crystal; symmetry; case; functional; calculated band gap [eV]
Si2CGe; P-6m2; at 3 GPa; hybrid DFT (HSE06); 0.00
HfZrO4; No. 115; -; AM05; 4.16